* Cs3MnO3 (P-1), (010) surface plane, Cs termination above Cs and 2 O, from the bulk band edges: HSE06 hybrid DFT (remark: The ionisation energy lies outside the usual range, so it may be wrong) IP 1.9 eV
* Ba5Ru2O9(O2) (C2/c), (010) surface plane, Ba (out of Ba3Ru2) termination above O, 4 O, Ba2Ru2 (out of Ba3Ru2) and 2 O, from the bulk band edges: r2SCAN meta-GGA IP 3.3 eV
* ZnFeIrO6 (P-31c), (10-10) surface, ending in FeO2 (out of FeIrO4) over IrO2 (out of FeIrO4) and Zn2O4, from the bulk band edges: r2SCAN meta-GGA IP 6.3 eV
* ZnBeSi2N4 (I-4), (110) surface plane, ZnSiN2 termination above N, from the bulk band edges: HSE06 hybrid DFT IP 6.7 eV
* Cd2OS (Cm), (30-1) surface, ending in Cd over CdO2S2, from the bulk band edges: r2SCAN meta-GGA IP 5.9 eV
* C6H8Cl2CuN2 (C2/m), (001) surface plane, 2 H termination above 2 H, from the bulk band edges: r2SCAN+rVV10 IP 5.2 eV
* Cd2Ge2AsP3 (C2), (11-1) surface, ending in P over Ge, from the bulk band edges: HSE06 hybrid DFT IP 5.5 eV
* B2AsP (P-4m2), (100) surface plane, BP termination above BAs, from the bulk band edges: HSE06 hybrid DFT IP 5.7 eV
* CuAlSeS (Cc), (11-1) surface, ending in S over Al, from the bulk band edges: HSE06 hybrid DFT IP 6.1 eV
* Ag2TeO4 (C2/c), (10-2) surface plane, O termination above O, O and 2 O, from the bulk band edges: r2SCAN meta-GGA IP 6.6 eV
* Rb2Se2 (P-62m), (11-20) surface plane, Rb termination above 2 Rb and 6 Se, from the bulk band edges: HSE06 hybrid DFT IP 3.2 eV
* Sr2Cu2CoO2S2 (I4/mmm), (103) surface plane, Sr termination above Cu, from the bulk band edges: r2SCAN meta-GGA IP 3.0 eV
* BiSiTe3 (R-3), (0001) surface plane, 3 Te termination above Si, from the bulk band edges: HSE06 hybrid DFT IP 5.2 eV
* Bi2Ga4O9 (Pbam), (100) surface plane, Bi termination above GaO, from the bulk band edges: HSE06 hybrid DFT IP 6.0 eV
* Mn2GeS4 (Pnma), (121) surface plane, S termination above 2 S, from the bulk band edges: r2SCAN meta-GGA IP 5.6 eV
* YAgSn2S4 (P2/m), (100) surface plane, a half-occupied layer of AgSn termination above 2 S, from the bulk band edges: r2SCAN meta-GGA IP 3.9 eV